{"compound": "monoclinic Bi2Ni", "space_group": "C2/m, monoclinic", "system": "under uniaxial strain of +0.8% in the [001] direction", "method": "PBEsol+DMFT", "largest lasting moment of a d shell in the paramagnet [μB]": 0.037, "largest instantaneous moment of a d shell [μB]": 0.961, "mass enhancement of the quasiparticles": 1.150}
{"compound": "hexagonal AlPd2Y", "space_group": "P63/mmc, hexagonal", "system": "+3.38% [11-20]/[1-100] shear strain", "method": "PBEsol+DMFT", "largest lasting moment of a d shell in the paramagnet [μB]": 0.000, "largest instantaneous moment of a d shell [μB]": 0.719, "mass enhancement of the quasiparticles": 1.006}